DFT results

We ran HSE06 on r2SCAN geometries on an O atom (bonded to 3 In and 1 Zn; 3.38 Å from the defect) at an O vacancy (charge 0; the missing O was bonded to 1 In, 2 Ga and 1 Zn; nearest metals Ga at 1.5 Å, Ga at 1.7 Å, Zn at 2.2 Å, In at 2.4 Å and Ga at 3.5 Å) in a-InGaZnO4 (remark: such values missed their lab check; a learned potential made the glass) and found that its NQCC C_Q for ¹⁷O is 3.05 MHz.